Computed values

| formula | case | theory | remark | Y 3d5/2 BE shift from the substrate signal [eV] | initial-state contribution to the Y 3d5/2 core-level shift relative to the substrate peak [eV] | final-state relaxation term in BE(Y 3d5/2) − BE(substrate Y 3d5/2) [eV] |
|---|---|---|---|---|---|---|
| fluorinated bixbyite Y₂O₃(111) surface (3.1 bridging F/nm²) | surface Y atom (bonded to 5 O, and to O of the adsorbate; 1.4 Å below the adsorbate-free surface's top heavy atom; one of 3 alike) beside reacted acetic acid (split into C2H3O2 (on Y) and H (on O)), coverage 0.52 per nm² | r2SCAN ΔSCF on r2SCAN+rVV10 geometries | its lab check passed, but had no case like this; other products may be lower; less sure for a transition metal in a compound | 0.51 | 0.48 | 0.03 |